Computed values

| Formula | Symmetry | Theory | Remark | Bulk over shear modulus | Longitudinal sound speed [km/s] | Transverse sound speed [km/s] | Mean sound speed [km/s] | Debye temperature [K] | Minimum lattice thermal conductivity [W/(m K)] |
|---|---|---|---|---|---|---|---|---|---|
| CaLaZn4 | Imm2 | r²SCAN | metallic, and in good metals electrons carry most of the heat | 2.37 | 3.72 | 1.93 | 2.16 | 232 | 0.55 |
| CsZnBr3 | C2/m | r2SCAN+rVV10 | - | 2.05 | 2.28 | 1.24 | 1.38 | 127 | 0.25 |
| Ba2ScGaS5 | Cmc2_1 | r2SCAN+rVV10 | - | 1.90 | 4.55 | 2.53 | 2.82 | 288 | 0.63 |
| Mn2HfSe6 | C2/m | r2SCAN+rVV10 | - | 1.58 | 3.17 | 1.86 | 2.06 | 217 | 0.48 |
| La3Zn4Al4 | Immm | r²SCAN | metallic, and in good metals electrons carry most of the heat | 1.62 | 4.86 | 2.83 | 3.14 | 332 | 0.74 |
| Sc3PdCu2 | P-3m1 | r²SCAN | metallic, and in good metals electrons carry most of the heat | 2.57 | 5.18 | 2.62 | 2.94 | 338 | 0.87 |
| La4YN4 | C2/m | r²SCAN | metallic, and in good metals electrons carry most of the heat | 1.43 | 4.81 | 2.90 | 3.20 | 353 | 0.81 |
| ordered La2GeSe0.5S0.5 | P2/m | r2SCAN+rVV10 | metallic, and in good metals electrons carry most of the heat | 1.74 | 4.43 | 2.52 | 2.81 | 272 | 0.56 |